Computed values

Q³ α-cristobalite SiO2(101) surface (4.9 SiOH nm⁻²), gain peak (mostly the symmetric Si-H stretch of SiH2 bonded to Cl and O) in the infrared difference spectrum (after less before, reacting groups only, field normal to the surface, 20 cm-1 line width) of the step O-SiMe3* + SiH2Cl2 → O-SiH2Cl* + SiMe3Cl (earlier: SiMe3(NMe2) binds at O-H and loses NMe2 as HNMe2), slab model with a cell area of 1.6 nm² by r2SCAN+rVV10 (remark: not checked against measurements; the product may have lower forms) -> ΔIIR gained per cell (equal-height single line) 21 km/mol